Calculated properties

Within r2SCAN+rVV10, rhombohedral Rb₂UTaS₆ [R-3m, rhombohedral] is found to have a NN Ta–S separation of 2.43 angstrom, a NN U–S separation of 2.58 angstrom and a NN Rb–S separation of 3.58 angstrom. tetragonal Ca₅Ag₂Zn [I4/mcm, tetragonal] was studied in r2SCAN, where its nearest-neighbour Ag–Ag distance equals 2.82 angstrom, its NN Ca–Ag separation equals 3.16 angstrom and its NN Ca–Zn separation equals 3.35 angstrom. Within r2SCAN, monoclinic LiV₄S₈ [C2/m, monoclinic] is found to have a NN V–S separation of 2.29 angstrom and a NN Li–S separation of 2.54 angstrom. orthorhombic RbKPb₂F₆ [Amm2, orthorhombic] was studied in r2SCAN, where its NN Pb–F separation equals 2.24 angstrom, its NN K–F separation equals 2.62 angstrom and its NN Rb–F separation equals 2.82 angstrom. Within r2SCAN+U, rhombohedral MgMn₄O₈ [R-3m, rhombohedral] is found to have a NN Mn–O separation of 1.91 angstrom and a NN Mg–O separation of 2.09 angstrom. Within r2SCAN+rVV10, triclinic C₁₄H₁₄CdN₂O₅ [P-1, triclinic] is found to have a NN H–O separation of 0.98 angstrom, a NN H–C separation of 1.08 angstrom, a NN C–O separation of 1.25 angstrom, a NN N–C separation of 1.33 angstrom, a nearest-neighbour C–C distance of 1.39 angstrom and a NN Cd–O separation of 2.28 angstrom. orthorhombic RbHg₂InS₄ [I222, orthorhombic] was studied in r2SCAN+rVV10, where its NN Hg–S separation equals 2.36 angstrom, its NN In–S separation equals 2.48 angstrom and its NN Rb–S separation equals 3.44 angstrom. Within r2SCAN+U, KCrP4O12 [C2/m] is found to have a NN P–O separation of 1.47 angstrom, a NN Cr–O separation of 1.96 angstrom and a NN K–O separation of 2.75 angstrom. Zr2CoGe [P21/m] was studied in r2SCAN, where its NN Co–Ge separation equals 2.49 angstrom and its NN Zr–Co separation equals 2.64 angstrom. Hf3Ti2Sn [Cmmm] was studied in r2SCAN, where its NN Hf–Sn separation equals 2.98 angstrom and its NN Hf–Ti separation equals 2.98 angstrom. Within r2SCAN, trigonal Ba₃Rh₂H₁₂ [P-3m1, trigonal] is found to have a NN Rh–H separation of 1.64 angstrom and a NN Ba–H separation of 2.74 angstrom. tetragonal BaAg₆Se₄ [I4/mmm, tetragonal] was studied in r2SCAN, where its NN Ag–Se separation equals 2.77 angstrom and its NN Ba–Se separation equals 3.47 angstrom. hexagonal LiVSeS [P6₃mc, hexagonal] was studied in r2SCAN, where its NN V–S separation equals 2.44 angstrom, its NN V–Se separation equals 2.53 angstrom and its NN Li–S separation equals 2.54 angstrom. LaMgPd4In2 [R-3m] was studied in r2SCAN, where its NN Mg–Pd separation equals 2.61 angstrom, its NN Pd–In separation equals 2.73 angstrom and its NN La–Pd separation equals 3.16 angstrom. Within r2SCAN, La2Cu4Al3Sn [P-4m2] is found to have a NN Cu–Al separation of 2.47 angstrom, a NN Cu–Sn separation of 2.62 angstrom and a NN La–Cu separation of 3.28 angstrom. orthorhombic ZrTa₃Ga₂ [Fmm2, orthorhombic] was studied in r2SCAN, where its nearest-neighbour Ga–Ga distance equals 2.58 angstrom, its NN Ta–Ga separation equals 2.71 angstrom and its NN Zr–Ga separation equals 2.76 angstrom. Within r2SCAN+rVV10, triclinic C₆H₁₁N₁₅O₆ [P-1, triclinic] is found to have a NN H–N separation of 1.01 angstrom, a NN O–N separation of 1.23 angstrom, a NN C–N separation of 1.31 angstrom, a nearest-neighbour N–N distance of 1.33 angstrom and a nearest-neighbour C–C distance of 1.39 angstrom. Within r2SCAN, monoclinic MgTe₃O₈ [C2/c, monoclinic] is found to have a NN Te–O separation of 1.90 angstrom and a NN Mg–O separation of 2.19 angstrom. Within r2SCAN+rVV10, trigonal Rb₂Pb₂BiSb [P3m1, trigonal] is found to have a NN Pb–Sb separation of 3.02 angstrom, a NN Pb–Bi separation of 3.06 angstrom, a NN Rb–Sb separation of 3.60 angstrom and a NN Rb–Bi separation of 3.64 angstrom. Within r2SCAN+rVV10, Tl2ScSbTe4 [P2/m] is found to have a NN Sc–Te separation of 2.95 angstrom, a NN Sb–Te separation of 3.05 angstrom and a NN Tl–Te separation of 3.36 angstrom. Within r2SCAN, hexagonal La₂RhPtP₂ [P-6m2, hexagonal] is found to have a NN Pt–P separation of 2.41 angstrom, a NN Rh–P separation of 2.41 angstrom and a NN La–Rh separation of 3.15 angstrom. Within r2SCAN, rhombohedral Sc₄Ru₂PdSn [R-3m, rhombohedral] is found to have a NN Sc–Pd separation of 2.74 angstrom, a NN Sc–Ru separation of 2.80 angstrom and a NN Sc–Sn separation of 2.90 angstrom. Within r2SCAN, monoclinic La₈CoNi₂ [C2/m, monoclinic] is found to have a NN La–Co separation of 2.61 angstrom and a NN La–Ni separation of 2.83 angstrom. cubic Hg₃Tl [Pm-3m, cubic] was studied in r2SCAN, where its nearest-neighbour Hg–Hg distance equals 3.38 angstrom and its NN Hg–Tl separation equals 3.38 angstrom.